Computed values

Within DD-PBE0 on HSE06 geometries, Fe on Ga's site next to Sn on Ga's site in wurtzite GaN (space group P63mc) (charge +1, spin 5/2, about Cs symmetry, nucleus: Ga with 4 N at 1.95 Å, 3.18 Å from the atom with the most spin) is found to have an e²qQ/h for ⁶⁹Ga of 2.18 MHz and a Voronoi atomic spin population ρ of 0.011 electrons.
A complex of gallium-site hafnium and an oxygen self-interstitial in beta-Ga2O3 (space group C2/m, #12) (charge 0, spin 1/2, on the Ga site with 6 O at a mean 2.00 Å, about C1 symmetry, nucleus: Ga with 4 O at 1.83 to 1.89 Å, 2.37 Å from the atom with the most spin) was studied in r2SCAN on HSE06 geometries (remark: this charge is never the stable one), where its e²qQ/h for ⁶⁹Ga equals 26.4 MHz and its Voronoi atomic spin population ρ equals -0.005 electrons.
Within HSE06, Ga on Al's site next to Li on Al's site in wurtzite AlN (space group P63mc) (charge 0, spin 1, about Cs symmetry, nucleus: Ga with 4 N at 1.92 to 1.95 Å, part of the defect, 3.17 Å from the atom with the most spin) is found to have an e²qQ/h for ⁶⁹Ga of 12.8 MHz, a η_EFG of 0.28, a Voronoi atomic spin population ρ of -0.005 electrons, a site-projected net spin of s character (PAW sphere) of -0.005 electrons, a Np↑ − Np↓ in the atom's PAW sphere of -0.010 electrons and a d-orbital spin population in the atom's PAW sphere of 0.010 electrons.